Simulation summary

orthorhombic C₅H₁₀ClNO (space group P2₁2₁2₁, no. 19); r²SCAN+rVV10; enthalpy of formation -0.3 eV per atom
triclinic MgCu₆OF₁₁ (space group P1, no. 1); r2SCAN; enthalpy of formation -1.9 eV per atom